DFT results

Formula, System, Method, Remark, Result
dissociation step CH₂C(C)CH₂(ad) → CH₂CC(ad) + CH₂(ad) on β-Mo₂N(001) with mixed Mo/N termination, -, harmonic transition-state theory on r²SCAN+rVV10//rev-vdW-DF2, the same calculation in rev-vdW-DF2 missed its lab check on barriers; the program warned about an electronic state, "log10(kf/s⁻¹) at 200 °C -3.1; log10(kf/s⁻¹) at 300 °C -0.2; log10(kf/s⁻¹) at 400 °C 1.9; log10 of the reverse rate constant in s⁻¹ at 300 °C, per site at unit coverages 0.6"
surface reaction O₂(ad) → 2 O(ad) on Ru(0001) with coadsorbed cyclopentadienyl at 1.9 nm⁻², supercell area of 1.59 nm², harmonic transition-state theory on r²SCAN+rVV10//rev-vdW-DF2, the same calculation in rev-vdW-DF2 missed its lab check on clean surfaces' barriers; an adsorbed state may be short-lived; the saddle is mainly another motion than the bond's breaking, log10(kf/s⁻¹) at 200 °C 10.3; log10(kf/s⁻¹) at 300 °C 10.7; log10(kf/s⁻¹) at 400 °C 11.0
step in which adsorbed H₂O and adsorbed Br react to give adsorbed HBr and adsorbed OH on W(110), -, harmonic transition-state theory on r²SCAN+rVV10//rev-vdW-DF2, the same calculation in rev-vdW-DF2 missed its lab check on barriers, "log₁₀(k1/s⁻¹), forward step, per site with θ = 1 for each adsorbed reactant, T = 200 °C -1.1; log₁₀(k1/s⁻¹), forward step, per site with θ = 1 for each adsorbed reactant, T = 300 °C 1.3; log₁₀(k1/s⁻¹), forward step, per site with θ = 1 for each adsorbed reactant, T = 400 °C 3.0; log10 of the reverse rate constant in s⁻¹ at 300 °C, per site at unit coverages 11.4"
surface reaction Ta(NH₂)Cl(ads) → Ta(HCl)(NH)(ads) on N-terminated ε-TaN(10-11), -, harmonic transition-state theory on r²SCAN+rVV10//rev-vdW-DF2, the same calculation in rev-vdW-DF2 missed its lab check on barriers, log10(kf/s⁻¹) at 200 °C -18.8; log10(kf/s⁻¹) at 300 °C -13.1; log10(kf/s⁻¹) at 400 °C -9.1; log10 of the reverse rate constant in s⁻¹ at 300 °C 7.4